Relaxed structures from a DFT study of Au on Ga's site in Ga7AlAs8 (F-43m)

They can include metastable forms and reference structures, such as a clean host or a free molecule. Learned potentials proposed many of the starting structures, and made any amorphous part.

A periodic cell (Al8As64AuGa55, charge -1, atomic moments summing to 0.6 μB), relaxed in r2SCAN:
128
Lattice="-11.3396 0 11.3396 0 11.3396 11.3396 -11.3396 11.3396 0" pbc="T T T"
Ga -5.667 5.669 0.001
Ga -8.508 8.496 0.041
As -1.406 1.483 1.408
As -4.263 4.26 1.418
As -7.075 7.067 1.422
As -9.889 9.89 1.455
Ga -2.795 0.004 2.794
Ga -5.669 2.834 2.834
Ga -8.497 5.658 2.839
Ga -2.836 5.67 2.836
Ga -11.299 8.491 2.833
Ga -5.67 8.502 2.836
Ga -8.503 11.3 2.831
As -4.244 1.412 4.24
As -12.741 9.922 4.234
As -9.919 12.757 4.236
As -7.077 4.247 4.258
As -1.417 4.26 4.261
As -9.915 7.065 4.261
As -4.25 7.087 4.251
As -7.072 9.922 4.263
Ga -8.502 2.836 5.67
Ga -2.834 2.833 5.665
Ga -11.334 5.669 5.67
Al -5.668 5.675 5.667
Ga -0.002 5.67 5.668
Ga -14.166 8.517 5.653
Ga -8.501 8.501 5.663
Ga -2.837 8.503 5.674
Al -11.338 11.348 5.651
Ga -5.666 11.331 5.67
Ga -8.51 14.169 5.66
As -7.093 1.414 7.093
As -4.258 4.246 7.074
As -9.919 4.262 7.073
As -12.759 7.093 7.077
As -7.085 7.088 7.084
As -1.421 7.069 7.076
As -15.593 9.922 7.085
As -9.926 9.928 7.072
As -4.26 9.924 7.077
As -12.755 12.754 7.08
As -7.086 12.758 7.085
As -9.922 15.592 7.088
Ga -8.542 0.009 8.543
Ga -5.666 2.834 8.501
Ga -11.33 2.853 8.505
Ga -14.178 5.677 8.5
Ga -8.5 5.671 8.498
Ga -2.84 5.658 8.495
Ga -17.026 8.518 8.513
Ga -11.336 8.508 8.495
Ga -5.665 8.503 8.5
Ga -0.043 8.498 8.509
Ga -14.173 11.343 8.5
Ga -8.504 11.334 8.499
Ga -2.827 11.301 8.511
Ga -11.344 14.175 8.502
Ga -5.661 14.17 8.508
Ga -8.513 17.019 8.513
As -9.93 1.489 9.928
As -12.76 4.272 9.916
As -7.072 4.261 9.918
As -15.599 7.094 9.918
As -9.92 7.091 9.917
As -4.262 7.066 9.915
As -18.444 9.927 9.939
As -12.756 9.924 9.92
As -7.079 9.927 9.923
As -1.445 9.898 9.894
As -15.592 12.754 9.921
As -9.92 12.758 9.92
As -4.238 12.757 9.921
As -12.752 15.596 9.923
As -7.089 15.592 9.921
As -9.927 18.441 9.927
Ga -14.17 2.85 11.344
Ga -8.504 2.853 11.331
Al -11.34 5.679 11.337
Ga -5.67 5.67 11.339
Ga -14.179 8.508 11.341
Ga -8.501 8.509 11.335
Ga -2.83 8.495 11.294
Al -17.021 11.349 11.339
Ga -11.338 11.342 11.338
Al -5.658 11.349 11.335
Ga -14.171 14.175 11.333
Ga -8.505 14.177 11.344
Al -11.34 17.022 11.338
Au -11.325 22.634 11.34
As -4.236 9.927 12.735
As -9.917 4.275 12.758
As -12.758 7.093 12.758
As -7.08 7.097 12.758
As -15.599 9.928 12.752
As -9.921 9.925 12.759
As -18.439 12.757 12.755
As -12.755 12.758 12.759
As -7.084 12.755 12.754
As -15.588 15.589 12.756
As -9.926 15.598 12.751
As -12.752 18.438 12.751
Ga -11.342 2.85 14.169
Ga -8.502 5.679 14.178
Ga -11.343 8.509 14.18
Ga -5.653 8.52 14.165
Ga -14.174 11.333 14.176
Ga -8.503 11.346 14.177
Ga -17.017 14.168 14.169
Ga -11.331 14.177 14.175
Ga -14.165 17.016 14.166
As -9.92 7.097 15.601
As -12.752 9.928 15.603
As -7.087 9.923 15.592
As -15.589 12.758 15.591
As -9.923 12.755 15.597
As -18.423 15.598 15.594
As -12.755 15.59 15.591
As -15.59 18.431 15.588
Ga -8.514 8.52 17.028
Al -11.341 11.351 17.025
Ga -14.168 14.169 17.019
Al -17.011 17.019 17.008
Ga -17.008 22.676 17.008
As -9.941 9.929 18.445
As -12.756 12.759 18.443
As -15.597 15.599 18.421
As -18.43 18.433 18.429

A periodic cell (Al8As64AuGa55, charge +1, atomic moments summing to 0.6 μB), relaxed in r2SCAN:
128
Lattice="-11.3396 0 11.3396 0 11.3396 11.3396 -11.3396 11.3396 0" pbc="T T T"
Ga -8.494 8.498 0.025
Au -11.3 11.29 0.021
As -1.432 1.465 1.413
As -4.255 4.26 1.418
As -7.071 7.078 1.427
As -9.865 9.92 1.484
Ga -11.306 8.489 2.85
Ga -8.47 11.316 2.868
As -4.241 1.426 4.248
As -4.242 7.086 4.249
As -7.071 4.252 4.254
As -1.415 4.258 4.256
As -9.904 7.072 4.266
As -12.737 9.925 4.251
As -7.056 9.916 4.276
As -9.911 12.756 4.252
Al -5.661 5.674 5.667
Ga -14.171 8.506 5.663
Ga -8.497 8.507 5.674
Al -11.334 11.35 5.668
Ga -14.163 14.172 5.676
As -7.085 1.429 7.091
As -9.91 4.265 7.072
As -4.247 4.257 7.081
As -12.756 7.095 7.082
As -7.078 7.087 7.088
As -1.418 7.087 7.084
As -15.589 9.927 7.088
As -9.921 9.929 7.08
As -4.267 9.918 7.064
As -12.751 12.758 7.088
As -7.086 12.762 7.084
As -9.92 15.597 7.091
Ga -8.5 5.676 8.503
Ga -17.018 8.51 8.508
Ga -11.334 8.51 8.499
Ga -5.668 8.51 8.505
Ga -14.17 11.345 8.505
Ga -8.501 11.338 8.5
Ga -16.992 14.174 8.505
Ga -11.338 14.176 8.507
Ga -14.165 17.003 8.505
As -9.934 1.473 9.886
As -12.758 4.273 9.912
As -7.076 4.258 9.913
As -15.594 7.098 9.918
As -9.917 7.093 9.918
As -4.245 7.089 9.913
As -18.43 9.933 9.939
As -12.753 9.927 9.92
As -7.081 9.93 9.923
As -1.459 9.958 9.864
As -15.585 12.759 9.923
As -9.918 12.76 9.92
As -4.255 12.762 9.909
As -12.747 15.598 9.926
As -7.09 15.599 9.92
As -9.924 18.448 9.932
Al -11.339 5.68 11.333
Ga -14.174 8.511 11.339
Ga -8.499 8.509 11.335
Ga -2.822 8.514 11.337
Ga -11.336 11.344 11.338
Al -17.007 11.352 11.34
Al -5.667 11.352 11.331
Ga -14.168 14.178 11.336
Ga -8.504 14.178 11.34
Ga -17.005 17.012 11.349
Al -11.338 17.019 11.339
Ga -19.845 14.17 11.351
As -4.251 9.932 12.742
As -9.921 4.267 12.751
As -12.753 7.095 12.754
As -7.083 7.093 12.757
As -15.592 9.932 12.75
As -9.918 9.927 12.755
As -18.429 12.755 12.759
As -12.754 12.761 12.755
As -7.086 12.758 12.752
As -15.587 15.596 12.755
As -9.923 15.6 12.75
As -12.743 18.447 12.754
Ga -14.165 5.673 14.168
Ga -16.996 8.508 14.173
Ga -11.337 8.51 14.174
Ga -14.173 11.34 14.173
Ga -8.502 11.344 14.172
Ga -22.656 14.171 14.174
Ga -17.014 14.176 14.173
Ga -11.334 14.179 14.17
Ga -5.669 14.168 14.166
Ga -19.839 17.009 14.176
Ga -14.17 17.018 14.17
Ga -8.496 16.998 14.174
Ga -17.002 19.845 14.172
Ga -14.155 22.646 14.163
As -9.917 7.094 15.591
As -12.751 9.931 15.592
As -7.084 9.925 15.59
As -15.593 12.763 15.586
As -9.92 12.76 15.587
As -18.422 15.601 15.593
As -12.754 15.599 15.585
As -15.59 18.435 15.589
Ga -14.166 8.509 17.003
Ga -17.004 11.343 17.009
Al -11.343 11.354 17.005
Ga -19.839 14.179 17.006
Ga -14.181 14.183 17.002
Ga -8.5 14.173 16.997
Ga -22.663 17.011 17.008
Al -17.011 17.02 17.007
Ga -11.342 17.011 17.008
Ga -19.843 19.844 17.012
Ga -17.005 22.659 17.007
As -9.931 9.932 18.417
As -12.768 12.766 18.413
As -15.599 15.605 18.417
As -18.428 18.437 18.428
Ga -11.337 8.511 19.844
Ga -14.201 11.334 19.808
Ga -17.009 14.181 19.836
Ga -11.357 14.194 19.816
Ga -19.845 17.02 19.847
Ga -14.182 17.017 19.835
Ga -19.854 22.652 19.851
Ga -14.178 14.182 22.654
Ga -17.004 17.01 22.668

A periodic cell (Al8As64AuGa55, charge -1, atomic moments summing to 0.6 μB), relaxed in r2SCAN:
128
Lattice="-11.3396 0 11.3396 0 11.3396 11.3396 -11.3396 11.3396 0" pbc="T T T"
Au -0.027 0.006 0.029
Ga -2.837 2.844 0.041
Ga -5.667 5.671 0.003
Ga -8.496 8.497 0.017
As -1.446 1.461 1.443
As -4.267 4.271 1.421
As -7.074 7.074 1.417
As -9.883 9.892 1.413
Ga -2.831 0.053 2.831
Ga -5.669 2.841 2.84
Ga -0.042 2.844 2.835
Ga -8.503 5.668 2.836
Ga -2.839 5.675 2.839
Ga -11.318 8.519 2.817
Ga -5.671 8.503 2.836
Ga -8.513 11.321 2.822
As -12.75 9.938 4.229
As -9.93 12.757 4.232
As -4.266 1.424 4.265
As -7.091 4.253 4.257
As -1.421 4.27 4.266
As -9.922 7.085 4.257
As -4.257 7.089 4.257
As -7.083 9.924 4.258
Ga -5.669 0.01 5.669
Ga -8.504 2.835 5.674
Ga -2.84 2.841 5.669
Ga -11.338 5.671 5.67
Al -5.672 5.668 5.671
Ga -0.004 5.671 5.668
Ga -14.161 8.52 5.651
Ga -8.502 8.504 5.67
Ga -2.837 8.504 5.671
Al -11.336 11.342 5.653
Ga -5.668 11.338 5.668
Ga -8.511 14.167 5.655
As -7.078 1.417 7.079
As -9.924 4.258 7.087
As -4.257 4.254 7.09
As -12.757 7.093 7.083
As -7.086 7.085 7.086
As -1.417 7.074 7.075
As -15.588 9.923 7.079
As -9.923 9.928 7.08
As -4.258 9.923 7.083
As -12.754 12.755 7.078
As -7.083 12.761 7.083
As -9.919 15.592 7.081
Ga -8.504 0.019 8.504
Ga -11.325 2.823 8.519
Ga -5.674 2.835 8.504
Ga -14.165 5.665 8.509
Ga -8.505 5.671 8.505
Ga -2.837 5.668 8.502
Ga -17.012 8.513 8.505
Ga -11.334 8.507 8.5
Ga -5.67 8.503 8.502
Ga -0.017 8.497 8.497
Ga -14.175 11.345 8.498
Ga -8.5 11.337 8.499
Ga -2.823 11.321 8.514
Ga -11.342 14.175 8.498
Ga -5.655 14.167 8.511
Ga -8.506 17.013 8.506
As -9.898 1.415 9.899
As -12.754 4.244 9.93
As -7.087 4.258 9.924
As -15.59 7.088 9.919
As -9.924 7.088 9.924
As -4.257 7.085 9.922
As -18.43 9.922 9.921
As -12.757 9.924 9.919
As -7.08 9.929 9.923
As -1.415 9.893 9.885
As -15.596 12.754 9.923
As -9.919 12.758 9.919
As -4.233 12.757 9.929
As -12.754 15.592 9.922
As -7.08 15.592 9.919
As -9.92 18.429 9.92
Ga -8.519 2.823 11.325
Al -11.339 5.664 11.338
Ga -5.67 5.671 11.338
Ga -14.176 8.506 11.343
Ga -8.501 8.508 11.333
Ga -2.818 8.519 11.319
Al -17.019 11.339 11.338
Ga -11.338 11.341 11.338
Al -5.654 11.342 11.336
Ga -14.178 14.176 11.336
Ga -8.498 14.175 11.341
Al -11.335 17.014 11.336
As -12.748 18.435 12.749
As -9.93 4.244 12.754
As -12.755 7.086 12.755
As -7.083 7.093 12.757
As -15.597 9.926 12.755
As -9.92 9.924 12.757
As -4.23 9.938 12.75
As -18.433 12.755 12.754
As -12.758 12.758 12.757
As -7.078 12.756 12.754
As -15.593 15.596 12.758
As -9.922 15.592 12.755
Ga -8.51 5.666 14.165
Ga -11.343 8.506 14.176
Ga -5.651 8.52 14.162
Ga -14.177 11.338 14.178
Ga -8.499 11.344 14.175
Ga -17.017 14.173 14.17
Ga -11.336 14.175 14.177
Ga -14.167 17.021 14.167
As -9.92 7.088 15.59
As -12.755 9.927 15.597
As -7.08 9.923 15.589
As -15.593 12.762 15.594
As -9.922 12.755 15.596
As -18.426 15.597 15.591
As -12.758 15.596 15.593
As -15.589 18.431 15.589
Ga -8.506 8.513 17.013
Al -11.337 11.339 17.019
Ga -14.169 14.172 17.017
Al -17.006 17.013 17.006
As -9.921 9.922 18.431
As -12.753 12.754 18.434
As -15.591 15.597 18.425
As -18.423 18.427 18.423

A periodic cell (Al8As64AuGa55, charge -2), relaxed in r2SCAN:
128
Lattice="-11.3396 0 11.3396 0 11.3396 11.3396 -11.3396 11.3396 0" pbc="T T T"
Ga -2.819 2.82 0.044
Ga -5.669 5.668 0.01
Ga -8.519 8.522 0.043
As -1.43 1.432 1.43
As -4.259 4.261 1.413
As -7.078 7.08 1.409
As -9.907 9.909 1.434
Ga -2.819 0.046 2.819
Ga -5.663 2.843 2.842
Ga -0.043 2.821 2.818
Ga -8.499 5.68 2.839
Ga -2.842 5.665 2.842
Ga -11.296 8.52 2.82
Ga -5.677 8.5 2.84
Ga -8.518 11.298 2.82
As -12.752 9.929 4.234
As -9.928 12.752 4.235
As -4.259 1.413 4.259
As -7.087 4.256 4.252
As -1.412 4.261 4.259
As -9.929 7.08 4.26
As -4.254 7.089 4.254
As -7.078 9.929 4.261
Ga -5.668 0.011 5.668
Ga -8.497 2.843 5.676
Ga -2.841 2.843 5.662
Ga -11.33 5.67 5.668
Al -5.67 5.672 5.669
Ga -0.01 5.669 5.669
Ga -14.161 8.517 5.656
Ga -8.499 8.501 5.661
Ga -2.84 8.499 5.677
Al -11.34 11.341 5.653
Ga -5.669 11.331 5.669
Ga -8.516 14.162 5.656
As -7.077 1.412 7.077
As -9.926 4.263 7.078
As -4.253 4.256 7.086
As -12.758 7.086 7.086
As -7.085 7.089 7.084
As -1.409 7.08 7.078
As -15.593 9.921 7.085
As -9.922 9.924 7.078
As -4.261 9.929 7.078
As -12.757 12.759 7.077
As -7.086 12.759 7.086
As -9.92 15.593 7.087
Ga -8.517 0.046 8.517
Ga -11.294 2.822 8.518
Ga -5.676 2.843 8.497
Ga -14.162 5.656 8.517
Ga -8.498 5.666 8.497
Ga -2.84 5.68 8.498
Ga -17.022 8.516 8.516
Ga -11.333 8.502 8.5
Ga -5.662 8.5 8.498
Ga -0.043 8.522 8.519
Ga -14.177 11.347 8.5
Ga -8.502 11.334 8.501
Ga -2.82 11.297 8.518
Ga -11.346 14.179 8.501
Ga -5.656 14.162 8.517
Ga -8.517 17.023 8.517
As -9.905 1.436 9.905
As -12.75 4.235 9.927
As -7.078 4.263 9.926
As -15.593 7.085 9.921
As -9.923 7.081 9.922
As -4.261 7.08 9.928
As -18.443 9.929 9.925
As -12.759 9.921 9.92
As -7.078 9.924 9.922
As -1.432 9.91 9.908
As -15.6 12.759 9.921
As -9.922 12.759 9.921
As -4.235 12.752 9.928
As -12.758 15.603 9.92
As -7.086 15.593 9.92
As -9.928 18.446 9.928
Au -11.333 0.003 11.336
Ga -8.517 2.822 11.294
Al -11.339 5.654 11.339
Ga -5.668 5.67 11.329
Ga -14.179 8.501 11.346
Ga -8.5 8.502 11.333
Ga -2.82 8.521 11.295
Al -17.024 11.34 11.337
Ga -11.339 11.339 11.339
Al -5.654 11.341 11.34
Ga -14.176 14.178 11.332
Ga -8.502 14.179 11.346
Al -11.339 17.026 11.338
As -18.443 12.752 12.749
As -12.75 18.445 12.749
As -9.926 4.236 12.75
As -12.756 7.079 12.756
As -7.085 7.085 12.757
As -15.601 9.923 12.756
As -9.92 9.92 12.76
As -4.235 9.929 12.752
As -12.758 12.758 12.758
As -7.078 12.759 12.757
As -15.591 15.593 12.759
As -9.921 15.603 12.757
Ga -8.516 5.656 14.162
Ga -11.346 8.501 14.179
Ga -5.656 8.517 14.161
Ga -14.177 11.333 14.177
Ga -8.5 11.347 14.178
Ga -17.022 14.163 14.162
Ga -11.332 14.178 14.176
Ga -14.161 17.024 14.161
As -9.921 7.085 15.594
As -12.757 9.923 15.601
As -7.085 9.921 15.593
As -15.592 12.759 15.592
As -9.921 12.759 15.6
As -18.428 15.591 15.591
As -12.758 15.593 15.591
As -15.592 18.427 15.592
Ga -8.516 8.516 17.022
Al -11.337 11.34 17.025
Ga -14.162 14.162 17.022
Al -17.008 17.008 17.009
As -9.925 9.928 18.443
As -12.75 12.752 18.443
As -15.59 15.591 18.428
As -18.426 18.426 18.426

A periodic cell (Al4As32AuGa27, charge -1, atomic moments summing to 0.6 μB), relaxed in r2SCAN:
64
Lattice="0 11.3396 0 -11.3396 0 0 0 0 11.3396" pbc="T T T"
Ga -2.803 2.821 0.038
Al -11.335 5.655 0.019
Ga -8.514 8.508 0.003
Al -5.664 11.324 0.015
As -7.089 1.414 1.415
As -9.917 4.23 1.424
As -4.254 4.256 1.427
As -7.073 7.082 1.423
As -1.413 7.087 1.422
As -9.93 9.893 1.435
As -4.218 9.925 1.417
As -1.405 1.435 1.493
Ga -2.82 0.028 2.843
Ga -5.667 2.825 2.838
Ga -8.506 5.663 2.829
Ga -2.83 5.675 2.841
Ga -11.323 8.495 2.842
Ga -5.65 8.515 2.825
Ga -8.52 11.337 2.824
Ga -0.019 2.85 2.869
As -9.925 1.408 4.266
As -4.257 1.413 4.272
As -7.084 4.249 4.254
As -1.418 4.272 4.282
As -9.912 7.073 4.267
As -4.261 7.08 4.261
As -7.077 9.918 4.255
As -1.412 9.918 4.251
Ga -5.665 0.011 5.676
Ga -8.495 2.825 5.673
Ga -2.821 2.822 5.685
Ga -11.323 5.663 5.677
Al -5.668 5.657 5.683
Ga -8.506 8.511 5.677
Ga -2.828 8.501 5.665
Al -11.336 11.321 5.683
As -7.066 1.414 7.09
As -1.395 1.407 7.108
As -4.241 4.242 7.098
As -9.904 4.257 7.083
As -7.083 7.086 7.09
As -1.419 7.059 7.069
As -9.918 9.916 7.109
As -4.248 9.916 7.089
Ga -8.501 0.032 8.51
Ga -11.286 2.829 8.512
Ga -5.643 2.817 8.523
Ga -8.493 5.666 8.514
Ga -2.821 5.655 8.517
Ga -5.666 8.503 8.514
Ga -0.015 8.468 8.491
Ga -2.795 11.308 8.528
As -9.88 1.435 9.904
As -7.064 4.248 9.926
As -1.398 4.232 9.933
As -9.923 7.07 9.932
As -4.256 7.069 9.926
As -1.397 9.842 9.911
As -7.09 9.924 9.926
As -4.223 1.392 9.951
Au -0.026 0.037 11.31
Ga -8.501 2.83 11.307
Ga -5.665 5.665 11.329
Ga -2.822 8.496 11.315

A periodic cell (Al4As32AuGa27, charge +2), relaxed in HSE06:
64
Lattice="0 11.3396 0 -11.3396 0 0 0 0 11.3396" pbc="T T T"
Al -0.011 5.662 0.02
Ga -2.862 8.478 0.039
Al -5.678 11.329 0.02
As -7.093 1.427 1.407
As -9.913 4.247 1.407
As -4.245 4.246 1.432
As -7.094 7.095 1.432
As -1.421 7.074 1.428
As -4.266 9.919 1.428
As -1.466 1.378 1.482
As -9.962 9.874 1.482
Ga -8.508 0.052 2.834
Ga -11.288 2.832 2.834
Ga -5.673 2.836 2.837
Ga -8.504 5.667 2.837
Ga -2.836 5.676 2.844
Ga -5.664 8.504 2.845
Ga -0.034 8.473 2.877
Ga -2.866 11.306 2.877
As -9.931 1.409 4.284
As -4.257 1.429 4.266
As -1.426 4.246 4.255
As -7.087 4.253 4.254
As -9.911 7.083 4.266
As -4.266 7.074 4.271
As -7.094 9.914 4.255
As -1.421 9.919 4.277
Ga -5.665 0.03 5.674
Ga -8.493 2.847 5.675
Ga -2.83 2.837 5.685
Ga -11.31 5.675 5.675
Al -5.675 5.665 5.683
Ga -8.503 8.51 5.685
Ga -2.838 8.502 5.671
Al -0.011 11.329 5.688
As -7.07 1.428 7.077
As -1.4 1.427 7.099
As -9.911 4.27 7.077
As -4.249 4.254 7.096
As -7.086 7.09 7.096
As -1.427 7.093 7.101
As -9.913 9.94 7.099
As -4.247 9.913 7.101
Ga -8.482 0.032 8.492
Ga -2.824 0.051 8.515
Ga -5.666 2.845 8.503
Ga -11.308 2.858 8.492
Ga -8.495 5.673 8.503
Ga -2.828 5.665 8.514
Ga -11.289 8.516 8.515
Ga -5.675 8.511 8.514
As -9.892 1.447 9.893
As -4.275 1.408 9.94
As -1.4 4.248 9.923
As -7.071 4.268 9.919
As -9.932 7.065 9.94
As -4.255 7.085 9.919
As -7.092 9.94 9.923
As -1.468 9.872 9.959
Au -11.307 0.033 11.314
Ga -2.82 2.827 11.299
Ga -8.486 2.854 11.314
Ga -5.665 5.675 11.316
Ga -8.513 8.52 11.299

A periodic cell (Al4As32AuGa27, charge +1, net moment 1 μB), relaxed in HSE06:
64
Lattice="0 11.3396 0 -11.3396 0 0 0 0 11.3396" pbc="T T T"
Al -0.02 5.654 0
Ga -2.874 8.466 0.027
Al -5.685 11.32 -0.001
As -7.099 1.415 1.391
As -1.495 1.394 1.426
As -9.925 4.241 1.392
As -4.268 4.252 1.418
As -7.088 7.072 1.418
As -1.428 7.066 1.418
As -9.947 9.843 1.425
As -4.273 9.913 1.418
Ga -8.525 0.026 2.805
Ga -11.315 2.817 2.806
Ga -5.683 2.828 2.826
Ga -8.512 5.658 2.826
Ga -2.846 5.667 2.836
Ga -5.673 8.495 2.836
Ga -0.02 8.474 2.847
Ga -2.865 11.32 2.846
As -4.266 1.417 4.249
As -7.094 4.246 4.242
As -1.427 4.235 4.235
As -9.923 7.074 4.25
As -7.106 9.914 4.235
As -1.425 9.915 4.245
As -9.944 1.397 4.254
As -4.267 7.073 4.26
Ga -5.673 0.02 5.661
Ga -8.507 2.833 5.654
Ga -2.835 2.825 5.668
Ga -11.321 5.667 5.661
Al -5.681 5.659 5.67
Ga -8.515 8.505 5.668
Ga -2.836 8.505 5.659
Al -0.018 11.321 5.67
As -7.081 1.419 7.061
As -1.406 1.419 7.085
As -4.254 4.245 7.076
As -9.921 4.259 7.061
As -7.095 7.086 7.076
As -1.428 7.087 7.087
As -9.921 9.933 7.085
As -4.252 9.913 7.088
Ga -8.494 0.03 8.488
Ga -2.825 0.04 8.518
Ga -11.311 2.847 8.488
Ga -5.674 2.837 8.489
Ga -8.503 5.666 8.489
Ga -2.836 5.659 8.5
Ga -11.301 8.513 8.517
Ga -5.681 8.505 8.5
As -9.891 1.449 9.876
As -4.282 1.408 9.924
As -1.414 4.24 9.906
As -7.078 4.262 9.902
As -9.932 7.057 9.924
As -4.266 7.074 9.902
As -7.101 9.926 9.906
As -1.478 9.859 9.948
Au -11.314 0.026 11.3
Ga -8.493 2.848 11.301
Ga -2.852 2.845 11.309
Ga -5.674 5.666 11.314
Ga -8.496 8.488 11.308

A periodic cell (Al4As32AuGa27, net moment 2 μB), relaxed in HSE06:
64
Lattice="0 11.3396 0 -11.3396 0 0 0 0 11.3396" pbc="T T T"
Al -0.012 5.662 0.005
Ga -2.851 8.489 -0.001
Al -5.679 11.327 0.005
As -7.094 1.419 1.405
As -9.921 4.246 1.405
As -4.256 4.251 1.42
As -7.088 7.084 1.42
As -1.423 7.082 1.417
As -4.258 9.917 1.416
As -1.46 1.413 1.461
As -9.927 9.881 1.462
Ga -8.508 0.012 2.831
Ga -11.328 2.831 2.831
Ga -5.677 2.831 2.831
Ga -8.509 5.664 2.83
Ga -2.839 5.675 2.834
Ga -5.665 8.502 2.833
Ga -0.005 8.488 2.846
Ga -2.852 11.334 2.846
As -7.089 4.252 4.248
As -9.933 1.406 4.264
As -4.261 1.42 4.257
As -1.426 4.253 4.252
As -9.92 7.078 4.258
As -4.263 7.078 4.261
As -7.086 9.915 4.253
As -1.421 9.918 4.252
Ga -5.67 0.016 5.664
Ga -8.503 2.836 5.662
Ga -2.836 2.833 5.673
Ga -11.325 5.669 5.664
Al -5.677 5.663 5.673
Ga -8.507 8.505 5.672
Ga -2.836 8.503 5.662
Al -0.012 11.327 5.677
As -7.076 1.421 7.071
As -1.413 1.42 7.091
As -9.918 4.264 7.07
As -4.252 4.253 7.086
As -7.087 7.088 7.085
As -1.422 7.082 7.08
As -9.92 9.926 7.092
As -4.258 9.917 7.08
Ga -8.494 0.028 8.491
Ga -2.835 0.01 8.505
Ga -11.312 2.846 8.49
Ga -5.668 2.837 8.497
Ga -8.501 5.671 8.497
Ga -2.833 5.666 8.504
Ga -11.33 8.506 8.507
Ga -5.674 8.506 8.504
As -4.267 1.409 9.927
As -9.879 1.461 9.873
As -1.413 4.244 9.917
As -7.073 4.265 9.914
As -9.93 7.073 9.926
As -4.263 7.076 9.917
As -7.096 9.925 9.916
As -1.463 9.879 9.921
Au -11.309 0.031 11.305
Ga -8.494 2.845 11.305
Ga -2.833 2.827 11.327
Ga -5.67 5.67 11.324
Ga -8.513 8.507 11.327

A periodic cell (Al4As32AuGa27, charge -1, net moment 1 μB), relaxed in HSE06:
64
Lattice="0 11.3396 0 -11.3396 0 0 0 0 11.3396" pbc="T T T"
Au -11.31 0.035 0.026
Ga -2.872 2.856 0.02
Ga -8.485 8.467 0.017
As -7.11 1.404 1.398
As -1.502 1.432 1.399
As -9.935 4.231 1.398
As -4.285 4.274 1.421
As -7.066 7.056 1.421
As -1.42 7.083 1.414
As -9.912 9.836 1.395
As -4.255 9.92 1.413
Ga -2.848 0.03 2.822
Ga -5.688 2.821 2.82
Ga -0.041 2.81 2.797
Ga -8.518 5.652 2.82
Ga -2.841 5.673 2.831
Ga -11.312 8.492 2.823
Ga -5.667 8.5 2.83
Ga -8.535 11.302 2.795
As -9.953 1.389 4.222
As -7.098 4.242 4.243
As -1.424 4.252 4.25
As -7.09 9.917 4.247
As -1.415 9.926 4.216
As -4.275 1.416 4.258
As -9.924 7.066 4.257
As -4.26 7.081 4.262
Ga -8.526 2.813 5.64
Ga -2.824 8.517 5.65
Ga -5.675 0.008 5.665
Ga -2.838 2.825 5.666
Ga -11.332 5.666 5.665
Al -5.682 5.658 5.667
Ga -8.515 8.503 5.665
Al -0.015 11.324 5.663
As -7.088 1.416 7.061
As -1.412 1.416 7.088
As -9.925 4.251 7.06
As -4.255 4.251 7.082
As -7.09 7.086 7.081
As -1.421 7.089 7.079
As -9.924 9.927 7.089
As -4.25 9.92 7.08
Ga -8.508 0.036 8.499
Ga -2.825 0.004 8.523
Ga -11.304 2.832 8.5
Ga -5.675 2.825 8.493
Ga -8.514 5.664 8.492
Ga -2.829 5.663 8.505
Ga -11.335 8.511 8.521
Ga -5.677 8.511 8.504
As -9.902 1.437 9.877
As -4.268 1.413 9.928
As -1.422 4.231 9.917
As -7.083 4.257 9.904
As -9.927 7.07 9.927
As -4.265 7.076 9.909
As -7.108 9.918 9.916
As -1.442 9.893 9.932
Ga -8.513 2.828 11.288
Ga -5.676 5.664 11.321
Al -0.017 5.655 11.335
Ga -2.846 8.492 11.331
Al -5.685 11.323 11.335

A periodic cell (Al4As32AuGa27, charge -2), relaxed in HSE06:
64
Lattice="0 11.3396 0 -11.3396 0 0 0 0 11.3396" pbc="T T T"
Ga -2.844 2.836 0.05
Al -0.015 5.667 0.01
Ga -8.518 8.508 0.048
Al -5.684 11.338 0.011
As -7.108 1.419 1.421
As -1.448 1.451 1.445
As -9.935 4.243 1.422
As -4.274 4.278 1.425
As -7.076 7.079 1.425
As -1.419 7.114 1.414
As -9.907 9.911 1.438
As -4.241 9.932 1.415
Ga -2.833 0.053 2.828
Ga -5.682 2.836 2.833
Ga -0.053 2.837 2.841
Ga -8.515 5.668 2.833
Ga -2.834 5.693 2.83
Ga -11.296 8.521 2.827
Ga -5.662 8.517 2.832
Ga -8.517 11.3 2.837
As -1.42 9.932 4.236
As -9.941 1.41 4.251
As -4.274 1.426 4.27
As -7.098 4.252 4.258
As -1.429 4.279 4.271
As -9.924 7.079 4.269
As -4.265 7.086 4.261
As -7.077 9.923 4.27
Ga -5.676 0.012 5.672
Ga -8.522 2.83 5.668
Ga -2.837 2.837 5.678
Ga -11.337 5.676 5.673
Al -5.684 5.668 5.678
Ga -8.514 8.513 5.679
Ga -2.835 8.517 5.658
Al -0.015 11.338 5.679
As -7.085 1.42 7.079
As -1.426 1.418 7.104
As -9.932 4.267 7.081
As -4.263 4.253 7.093
As -7.098 7.087 7.094
As -1.429 7.078 7.072
As -9.936 9.926 7.103
As -4.273 9.923 7.072
Ga -8.517 0.041 8.511
Ga -11.31 2.834 8.514
Ga -5.673 2.829 8.517
Ga -8.521 5.678 8.517
Ga -2.837 5.668 8.51
Ga -5.683 8.514 8.51
Ga -0.052 8.508 8.513
Ga -2.841 11.301 8.513
As -9.9 1.45 9.896
As -4.256 1.411 9.938
As -1.428 4.243 9.931
As -7.083 4.268 9.927
As -9.942 7.095 9.938
As -4.274 7.078 9.92
As -7.108 9.926 9.931
As -1.441 9.91 9.902
Au -11.334 0.039 11.329
Ga -8.517 2.835 11.303
Ga -5.677 5.677 11.335
Ga -2.832 8.522 11.291
